initially clean monoclinic ZrO2(-111) with 10.5 HBr per nm² adsorbed, surface unit cell of 1.33 nm² / r²SCAN+rVV10 (remark: a rebuilt layer, which a real surface needn't reach) / mean q_Bader(O) before modification, lifted surface O bonded to 3 added H atoms -1.21 e / average Bader charge after modification on lifted surface O bonded to 3 added H -1.21 e